Simulation summary

[transition-state theory on r²SCAN+rVV10] a-SiO2 with a surface OH coverage of 4.1 per nm², reaction Ru(tmm)(CO)3 → Ru(tmm)(CO)2* + CO (Ru(tmm)(CO)3 = tricarbonyl(trimethylenemethane)ruthenium) at a full inhibitor layer of (3-aminopropyl)triethoxysilane (bound by APTES + H* → SiC7H18NO2* + C2H6O; 1.4 per nm²), 1.45 nm² supercell, gas pressure 10 Pa (remark: not checked against measurements; from a constrained structure, not a true saddle; one patch of a glass that a learned potential made; other bonds change too; the slab has a lower form; with estimated vibrations): log10 of the net turnover frequency in s⁻¹ at 150 °C, neglecting competing reactions = -21.3, log10 of the net turnover frequency in s⁻¹ at 250 °C, neglecting competing reactions = -17.6, log10 of the net turnover frequency in s⁻¹ at 350 °C, neglecting competing reactions = -15.0
[PBEsol] T2-V5SiB2, after r2SCAN structural relaxation: ballistic conductance per unit area across the (001) plane = 0.465 ×10¹⁵ S/m², ballistic conductance per unit area across the (100) plane = 0.438 ×10¹⁵ S/m², ballistic conductance per unit area across the (110) plane = 0.432 ×10¹⁵ S/m², ballistic conductance per unit area across the (101) plane = 0.438 ×10¹⁵ S/m², ballistic conductance per unit area across the (111) plane = 0.439 ×10¹⁵ S/m²
[transition-state theory on r²SCAN+rVV10] clean Si(001)-(2×1) terraces separated by rebonded SB steps, reaction SiH3Cl(g) → SiH2Cl* + H* (dissociative adsorption) at two neighbouring rebonded atoms at a step's foot (bare Si and bare Si), 4.73 nm² surface cell (remark: this method missed its lab check on barriers; the steps were kept buckled, though a level form with spins is lower in some methods): log10 of the rate coefficient in s⁻¹ for crossing the barrier out of the adsorbed state at 800 °C = 11.3, log10 of the rate coefficient in s⁻¹ for crossing the barrier out of the adsorbed state at 1000 °C = 11.4
[r2SCAN] platinum monosilicide in Pnma, shear displacement by [010] across the (101) plane, glide-plane interlayer distance 1.53 Å, b the shortest and c the longest cell axis: magnitude of the slip displacement vector = 3.610 Å